Simulation summary

ωB97X-D3(BJ) run on the gas-phase ligand exchange BCl2CH3 + Al(CH3)3 → BCl(CH3)2 + Al(CH3)2Cl finished: B-C distance (new bond, first product) = 1.56 angstrom, Mayer bond order of the new B-C bond in the first product = 1.20, B Hirshfeld charge (first product) = 0.20 e, interatomic distance R(Al-Cl) of the newly created bond in the second product = 2.11 angstrom, BO_Mayer(Al–Cl) of the new bond in product 2 = 1.14, Hirshfeld charge on Al in the second product = 0.58 e